Computed values

Rb7Na4PbCe4F24 in P2, #3
functional: r²SCAN+U
mass per unit volume: 4.32 g cm⁻³
energy above the lowest-energy combination of other phases: 73 meV/atom